Relaxed structures from a DFT study of interstitial Ca at the 30° Shockley partial in Si (Fd-3m)

They can include metastable forms and reference structures, such as a clean host or a free molecule. Learned potentials proposed many of the starting structures, and made any amorphous part.

The defect in the perfect supercell (CaSi576, charge +1, net moment 1 μB), relaxed in r2SCAN:
577
Lattice="20.0042 -18.8602 0 20.0042 18.8602 0 0 0 15.3993" pbc="T T T"
Si 20.007 -16.496 0.001
Si 22.23 -15.716 0.001
Si 22.229 -13.357 0.001
Si 15.564 -13.339 0.001
Si 17.789 -12.562 0
Si 24.451 -12.576 0
Si 11.114 -10.205 -0.001
Si 17.786 -10.207 0
Si 24.446 -10.217 0.003
Si 13.338 -9.423 -0.001
Si 20.01 -9.427 -0.001
Si 26.668 -9.44 -0.001
Si 13.338 -7.068 -0.001
Si 20.01 -7.071 -0.001
Si 8.889 -6.284 -0.001
Si 15.562 -6.286 -0.001
Si 22.233 -6.286 -0.001
Si 28.904 -6.291 0.003
Si 8.889 -3.929 -0.001
Si 15.562 -3.93 -0.001
Si 22.23 -3.929 -0.001
Si 35.546 -3.919 0.008
Si 4.442 -3.144 -0.001
Si 11.114 -3.146 -0.001
Si 17.786 -3.148 -0.001
Si 24.452 -3.14 0
Si 4.443 -0.789 -0.001
Si 11.114 -0.79 -0.001
Si 17.786 -0.792 -0.001
Si 24.45 -0.783 -0.001
Si 37.792 -0.774 0.003
Si 31.101 -0.698 0.032
Si 0.008 0.004 0.002
Si 6.666 -0.006 -0.001
Si 13.338 -0.008 -0.001
Si 20.007 -0.002 -0.001
Si 26.669 0.011 0.003
Si 33.349 0.047 0.017
Si 6.664 2.349 -0.001
Si 13.338 2.348 0
Si 20.007 2.355 -0.001
Si 26.671 2.368 0
Si 33.344 2.4 0.007
Si 8.888 3.128 0
Si 15.564 3.124 0
Si 22.228 3.144 -0.001
Si 28.89 3.164 0.003
Si 35.573 3.168 0.003
Si 8.883 5.482 0
Si 15.566 5.477 0.005
Si 22.228 5.501 -0.001
Si 28.893 5.518 0
Si 11.108 6.259 0.004
Si 17.783 6.277 0.001
Si 24.449 6.29 -0.001
Si 31.117 6.3 0
Si 11.102 8.614 0.004
Si 17.786 8.635 0.003
Si 24.45 8.647 -0.001
Si 13.364 9.306 0.046
Si 20.005 9.425 0
Si 26.671 9.436 -0.001
Si 20.003 11.783 0
Si 26.671 11.792 -0.001
Si 22.224 12.573 -0.001
Si 22.223 14.929 -0.001
Si 31.076 -3.066 0.071
Si 13.385 11.645 0.088
Si 18.898 -15.709 1.926
Si 18.896 -13.352 1.925
Si 25.561 -13.364 1.925
Si 14.45 -12.559 1.927
Si 21.119 -12.571 1.925
Si 14.45 -10.204 1.925
Si 21.115 -10.214 1.926
Si 27.78 -10.225 1.924
Si 10.002 -9.423 1.924
Si 16.674 -9.424 1.925
Si 23.337 -9.431 1.927
Si 10.002 -7.067 1.924
Si 16.674 -7.069 1.924
Si 23.341 -7.074 1.924
Si 30.005 -7.09 1.928
Si 12.225 -6.285 1.924
Si 18.898 -6.288 1.924
Si 25.566 -6.29 1.923
Si 32.225 -6.303 1.923
Si 5.554 -3.928 1.924
Si 12.226 -3.929 1.924
Si 18.898 -3.933 1.923
Si 25.565 -3.93 1.922
Si 32.25 -3.933 1.929
Si 7.777 -3.145 1.924
Si 14.45 -3.147 1.924
Si 21.12 -3.144 1.924
Si 27.788 -3.137 1.927
Si 34.457 -3.123 1.937
Si 1.115 -0.784 1.926
Si 7.778 -0.79 1.924
Si 14.45 -0.791 1.924
Si 21.119 -0.787 1.924
Si 27.78 -0.775 1.927
Si 34.458 -0.765 1.932
Si 3.337 0 1.925
Si 10.002 -0.008 1.925
Si 16.674 -0.011 1.924
Si 23.34 0.002 1.925
Si 36.681 0.013 1.927
Si 10.001 2.347 1.925
Si 16.675 2.344 1.926
Si 3.335 2.357 1.925
Si 23.34 2.359 1.924
Si 30 2.404 1.938
Si 36.679 2.371 1.926
Si 5.558 3.14 1.925
Si 12.225 3.127 1.926
Si 18.895 3.137 1.925
Si 25.56 3.15 1.926
Si 32.228 3.17 1.933
Si 12.227 5.482 1.929
Si 18.896 5.495 1.926
Si 25.561 5.507 1.924
Si 32.23 5.523 1.928
Si 14.463 6.226 1.948
Si 7.78 6.278 1.924
Si 21.116 6.285 1.925
Si 27.781 6.298 1.926
Si 21.118 8.642 1.925
Si 27.783 8.654 1.924
Si 10.001 9.409 1.928
Si 16.674 9.419 1.928
Si 23.338 9.431 1.924
Si 16.669 11.785 1.929
Si 23.336 11.788 1.924
Si 18.892 12.571 1.923
Si 25.558 12.576 1.923
Si 18.886 14.931 1.923
Si 21.111 15.719 1.921
Si 29.984 0.058 1.964
Si 14.48 8.565 1.974
Si 20.007 -16.499 3.85
Si 22.229 -15.715 3.849
Si 22.229 -13.359 3.849
Si 15.561 -13.35 3.85
Si 17.784 -12.568 3.85
Si 24.451 -12.575 3.849
Si 17.783 -10.211 3.85
Si 24.45 -10.218 3.85
Si 13.337 -9.423 3.85
Si 26.673 -9.436 3.849
Si 13.338 -7.068 3.849
Si 20.008 -7.073 3.849
Si 26.674 -7.078 3.848
Si 8.889 -6.284 3.849
Si 15.562 -6.286 3.849
Si 22.231 -6.287 3.849
Si 8.889 -3.928 3.849
Si 15.562 -3.931 3.849
Si 22.232 -3.931 3.849
Si 28.896 -3.935 3.848
Si 17.787 -3.151 3.848
Si 4.442 -3.142 3.848
Si 11.113 -3.146 3.85
Si 24.455 -3.143 3.849
Si 31.114 -3.142 3.848
Si 4.446 -0.786 3.85
Si 11.114 -0.791 3.85
Si 17.788 -0.797 3.847
Si 24.449 -0.785 3.85
Si 0.003 0.004 3.85
Si 6.669 -0.002 3.849
Si 13.338 -0.01 3.85
Si 20.007 -0.003 3.849
Si 6.669 2.355 3.849
Si 20.008 2.354 3.849
Si 8.892 3.137 3.849
Si 22.228 3.143 3.849
Si 8.892 5.494 3.849
Si 22.229 5.501 3.849
Si 24.449 6.291 3.849
Si 24.451 8.648 3.849
Si 26.671 9.439 3.848
Si 20.004 11.786 3.85
Si 26.67 11.794 3.848
Si 22.225 12.575 3.849
Si 22.223 14.931 3.847
Si 17.783 15.722 3.85
Si 11.113 -10.204 3.85
Si 20.006 -9.429 3.85
Si 28.896 -6.293 3.85
Si 35.568 -3.929 3.855
Si 31.12 -0.778 3.85
Si 37.789 -0.78 3.85
Si 26.669 0.006 3.853
Si 33.339 0.014 3.853
Si 13.339 2.345 3.851
Si 26.671 2.365 3.85
Si 33.342 2.372 3.851
Si 15.568 3.113 3.859
Si 28.887 3.169 3.861
Si 35.565 3.153 3.85
Si 15.573 5.463 3.866
Si 28.891 5.523 3.855
Si 11.116 6.275 3.85
Si 17.784 6.28 3.85
Si 31.116 6.302 3.852
Si 11.117 8.632 3.852
Si 17.79 8.641 3.852
Si 13.34 9.412 3.851
Si 20.009 9.428 3.852
Si 13.341 11.776 3.851
Si 15.557 12.573 3.85
Si 18.895 -15.712 5.774
Si 18.895 -13.355 5.774
Si 25.562 -13.362 5.774
Si 14.449 -12.565 5.774
Si 21.118 -12.572 5.774
Si 14.448 -10.209 5.774
Si 21.117 -10.215 5.774
Si 27.785 -10.222 5.774
Si 10.001 -9.42 5.774
Si 16.671 -9.427 5.774
Si 23.34 -9.431 5.774
Si 10.001 -7.066 5.774
Si 16.673 -7.071 5.774
Si 23.341 -7.074 5.774
Si 30.008 -7.082 5.774
Si 12.225 -6.284 5.774
Si 18.897 -6.288 5.774
Si 25.565 -6.289 5.774
Si 32.229 -6.296 5.774
Si 5.552 -3.927 5.774
Si 12.225 -3.93 5.774
Si 18.898 -3.933 5.774
Si 25.564 -3.932 5.774
Si 32.233 -3.934 5.774
Si 7.777 -3.144 5.774
Si 14.45 -3.148 5.774
Si 21.121 -3.145 5.774
Si 27.786 -3.142 5.774
Si 34.45 -3.136 5.774
Si 1.113 -0.784 5.774
Si 7.78 -0.787 5.774
Si 14.451 -0.794 5.774
Si 21.117 -0.788 5.774
Si 27.785 -0.784 5.774
Si 34.455 -0.777 5.774
Si 3.335 0.001 5.774
Si 10.003 -0.005 5.774
Si 16.679 -0.023 5.774
Si 23.337 0.001 5.774
Si 30.005 0.006 5.773
Si 36.677 0.008 5.774
Si 16.683 2.327 5.774
Si 3.335 2.358 5.774
Si 10.003 2.352 5.774
Si 23.338 2.358 5.774
Si 30.008 2.367 5.774
Si 36.677 2.365 5.774
Si 5.558 3.141 5.774
Si 12.227 3.132 5.774
Si 18.896 3.138 5.774
Si 25.558 3.149 5.774
Si 32.228 3.157 5.774
Si 12.228 5.489 5.774
Si 18.898 5.497 5.774
Si 25.56 5.507 5.774
Si 32.229 5.513 5.774
Si 7.781 6.281 5.774
Si 14.451 6.273 5.774
Si 21.119 6.285 5.774
Si 27.777 6.307 5.774
Si 14.45 8.635 5.774
Si 21.123 8.643 5.774
Si 27.781 8.66 5.774
Si 10.004 9.421 5.774
Si 16.671 9.425 5.774
Si 23.342 9.432 5.774
Si 16.672 11.783 5.774
Si 23.337 11.789 5.774
Si 18.892 12.574 5.774
Si 25.559 12.577 5.774
Si 18.894 14.931 5.774
Si 21.115 15.719 5.774
Si 20.007 -16.499 7.698
Si 22.229 -15.716 7.698
Si 22.228 -13.358 7.698
Si 15.561 -13.35 7.698
Si 17.784 -12.568 7.698
Si 24.451 -12.575 7.698
Si 11.113 -10.204 7.697
Si 17.783 -10.211 7.698
Si 24.45 -10.218 7.698
Si 13.337 -9.423 7.698
Si 20.006 -9.429 7.697
Si 26.673 -9.436 7.699
Si 13.338 -7.068 7.699
Si 20.008 -7.073 7.699
Si 26.674 -7.078 7.699
Si 8.889 -6.284 7.699
Si 15.562 -6.286 7.699
Si 22.231 -6.287 7.699
Si 28.896 -6.293 7.697
Si 8.889 -3.928 7.699
Si 15.562 -3.931 7.699
Si 22.232 -3.93 7.699
Si 28.896 -3.935 7.699
Si 35.568 -3.929 7.692
Si 17.787 -3.151 7.7
Si 4.442 -3.142 7.7
Si 11.113 -3.146 7.698
Si 24.455 -3.143 7.699
Si 31.114 -3.142 7.699
Si 4.446 -0.786 7.698
Si 11.114 -0.791 7.698
Si 17.788 -0.797 7.701
Si 24.449 -0.785 7.697
Si 31.12 -0.778 7.696
Si 37.789 -0.78 7.697
Si 0.003 0.004 7.698
Si 6.669 -0.002 7.698
Si 13.338 -0.01 7.698
Si 20.007 -0.003 7.699
Si 26.669 0.006 7.695
Si 33.339 0.015 7.694
Si 13.339 2.345 7.697
Si 6.669 2.355 7.698
Si 20.008 2.354 7.699
Si 26.671 2.365 7.697
Si 33.342 2.372 7.697
Si 8.892 3.137 7.699
Si 15.568 3.113 7.689
Si 22.228 3.143 7.699
Si 28.887 3.169 7.686
Si 35.565 3.153 7.697
Si 8.892 5.494 7.699
Si 15.573 5.463 7.682
Si 22.229 5.501 7.699
Si 28.891 5.523 7.693
Si 11.116 6.275 7.698
Si 17.784 6.28 7.698
Si 24.449 6.291 7.699
Si 31.116 6.302 7.695
Si 11.117 8.632 7.696
Si 17.789 8.642 7.696
Si 24.451 8.648 7.699
Si 13.34 9.412 7.697
Si 20.009 9.428 7.696
Si 26.67 9.439 7.7
Si 13.341 11.776 7.697
Si 20.004 11.786 7.698
Si 26.67 11.794 7.7
Si 15.557 12.573 7.697
Si 22.225 12.575 7.699
Si 22.223 14.931 7.7
Si 17.783 15.722 7.697
Si 18.898 -15.709 9.622
Si 18.896 -13.352 9.623
Si 25.561 -13.364 9.623
Si 14.45 -12.559 9.621
Si 21.119 -12.571 9.623
Si 14.45 -10.204 9.622
Si 21.115 -10.214 9.622
Si 27.78 -10.225 9.624
Si 10.002 -9.423 9.624
Si 16.674 -9.424 9.623
Si 23.337 -9.431 9.621
Si 10.002 -7.067 9.624
Si 16.674 -7.069 9.623
Si 23.342 -7.073 9.624
Si 30.005 -7.09 9.62
Si 12.225 -6.285 9.624
Si 18.898 -6.288 9.624
Si 25.566 -6.29 9.625
Si 32.225 -6.303 9.624
Si 5.554 -3.928 9.624
Si 12.226 -3.929 9.623
Si 18.898 -3.933 9.625
Si 25.565 -3.931 9.625
Si 32.25 -3.933 9.619
Si 7.777 -3.145 9.624
Si 14.45 -3.147 9.624
Si 21.12 -3.144 9.623
Si 27.788 -3.137 9.62
Si 34.457 -3.123 9.611
Si 1.115 -0.784 9.621
Si 7.778 -0.789 9.623
Si 14.45 -0.791 9.624
Si 21.119 -0.787 9.624
Si 27.78 -0.775 9.62
Si 34.458 -0.764 9.616
Si 3.337 0 9.623
Si 10.002 -0.008 9.623
Si 16.674 -0.011 9.623
Si 23.34 0.002 9.623
Si 36.681 0.014 9.621
Si 29.983 0.058 9.582
Si 10.001 2.347 9.622
Si 16.675 2.344 9.621
Si 3.335 2.357 9.623
Si 23.34 2.359 9.623
Si 29.999 2.404 9.61
Si 36.679 2.371 9.622
Si 5.558 3.14 9.623
Si 12.225 3.127 9.622
Si 18.895 3.138 9.623
Si 25.56 3.15 9.622
Si 32.228 3.17 9.614
Si 12.227 5.482 9.619
Si 18.896 5.495 9.622
Si 25.561 5.507 9.623
Si 32.23 5.523 9.62
Si 14.464 6.226 9.6
Si 7.78 6.278 9.624
Si 21.116 6.285 9.623
Si 27.781 6.298 9.622
Si 14.48 8.565 9.574
Si 21.117 8.642 9.622
Si 27.783 8.653 9.623
Si 10.001 9.409 9.62
Si 16.674 9.419 9.62
Si 23.338 9.431 9.624
Si 16.669 11.785 9.619
Si 23.336 11.788 9.624
Si 18.892 12.571 9.624
Si 25.558 12.576 9.624
Si 18.886 14.931 9.625
Si 21.111 15.719 9.626
Si 20.007 -16.496 11.547
Si 22.23 -15.716 11.547
Si 22.229 -13.357 11.547
Si 15.564 -13.339 11.546
Si 17.789 -12.561 11.547
Si 24.451 -12.576 11.547
Si 11.114 -10.205 11.549
Si 17.786 -10.207 11.548
Si 24.446 -10.217 11.544
Si 13.338 -9.423 11.548
Si 20.01 -9.426 11.548
Si 26.668 -9.44 11.548
Si 13.338 -7.068 11.549
Si 20.01 -7.071 11.549
Si 8.889 -6.284 11.549
Si 15.562 -6.286 11.549
Si 22.233 -6.286 11.549
Si 28.904 -6.292 11.544
Si 8.889 -3.929 11.549
Si 15.562 -3.93 11.549
Si 22.23 -3.929 11.548
Si 35.546 -3.919 11.539
Si 4.442 -3.144 11.549
Si 11.113 -3.146 11.549
Si 17.786 -3.148 11.549
Si 24.452 -3.14 11.547
Si 31.077 -3.065 11.477
Si 4.443 -0.789 11.548
Si 11.114 -0.79 11.548
Si 17.786 -0.792 11.548
Si 24.45 -0.783 11.548
Si 37.792 -0.774 11.544
Si 31.1 -0.698 11.514
Si 0.008 0.004 11.546
Si 6.666 -0.006 11.548
Si 13.338 -0.008 11.548
Si 20.007 -0.002 11.548
Si 26.67 0.011 11.545
Si 33.348 0.048 11.53
Si 6.664 2.349 11.548
Si 13.338 2.348 11.548
Si 20.007 2.355 11.548
Si 26.671 2.368 11.547
Si 33.344 2.4 11.541
Si 8.888 3.128 11.547
Si 15.564 3.124 11.547
Si 22.228 3.144 11.548
Si 28.89 3.164 11.545
Si 35.573 3.168 11.544
Si 8.883 5.482 11.548
Si 15.566 5.477 11.543
Si 22.228 5.501 11.548
Si 28.893 5.518 11.548
Si 11.108 6.259 11.544
Si 17.783 6.277 11.547
Si 24.449 6.29 11.548
Si 31.117 6.3 11.547
Si 11.103 8.615 11.544
Si 17.785 8.635 11.544
Si 24.45 8.647 11.549
Si 13.364 9.308 11.501
Si 20.005 9.425 11.547
Si 26.671 9.436 11.548
Si 13.384 11.648 11.461
Si 20.003 11.783 11.548
Si 26.67 11.792 11.549
Si 22.225 12.573 11.549
Si 22.223 14.929 11.548
Si 26.677 -7.078 11.551
Si 28.883 -3.928 11.558
Si 15.555 12.564 11.556
Si 17.778 15.722 11.557
Si 18.919 -15.683 13.473
Si 25.545 -13.384 13.473
Si 18.907 -13.333 13.473
Si 14.451 -12.561 13.473
Si 21.129 -12.56 13.473
Si 27.738 -10.272 13.473
Si 14.45 -10.206 13.473
Si 21.123 -10.207 13.473
Si 10.002 -9.423 13.473
Si 16.674 -9.425 13.473
Si 23.345 -9.426 13.473
Si 10.002 -7.067 13.473
Si 16.674 -7.069 13.473
Si 23.345 -7.07 13.473
Si 29.966 -7.122 13.473
Si 12.226 -6.285 13.474
Si 18.898 -6.287 13.474
Si 25.568 -6.286 13.473
Ca 32.543 -5.2 13.478
Si 5.554 -3.929 13.473
Si 12.226 -3.929 13.473
Si 18.897 -3.931 13.474
Si 25.558 -3.929 13.473
Si 7.777 -3.145 13.473
Si 14.45 -3.146 13.474
Si 21.119 -3.143 13.473
Si 27.774 -3.127 13.473
Si 34.554 -2.967 13.473
Si 32.21 -2.529 13.474
Si 1.108 -0.788 13.473
Si 7.778 -0.789 13.473
Si 14.45 -0.791 13.473
Si 21.118 -0.787 13.473
Si 27.777 -0.769 13.473
Si 34.512 -0.629 13.473
Si 3.33 -0.006 13.473
Si 10.002 -0.007 13.473
Si 16.674 -0.01 13.473
Si 23.34 0.003 13.473
Si 29.992 0.036 13.473
Si 36.744 0.081 13.473
Si 3.326 2.348 13.473
Si 10.001 2.349 13.473
Si 16.675 2.344 13.473
Si 23.339 2.36 13.473
Si 30.002 2.39 13.473
Si 36.703 2.421 13.473
Si 5.547 3.125 13.473
Si 12.225 3.13 13.473
Si 18.895 3.138 13.473
Si 25.56 3.15 13.473
Si 32.229 3.164 13.473
Si 12.224 5.486 13.474
Si 18.895 5.496 13.474
Si 25.561 5.507 13.473
Si 32.23 5.52 13.473
Si 7.759 6.245 13.474
Si 14.457 6.25 13.473
Si 21.116 6.284 13.474
Si 27.781 6.298 13.473
Si 14.462 8.603 13.473
Si 21.116 8.642 13.473
Si 27.783 8.654 13.473
Si 9.957 9.374 13.474
Si 16.675 9.407 13.473
Si 23.337 9.43 13.473
Si 12.231 10.953 13.473
Si 16.674 11.769 13.473
Si 23.336 11.787 13.473
Si 18.892 12.567 13.473
Si 25.558 12.575 13.473
Si 18.89 14.924 13.473
Si 21.113 15.715 13.473
Si 26.677 -7.078 15.396
Si 28.882 -3.928 15.388
Si 15.555 12.564 15.39
Si 17.778 15.722 15.39
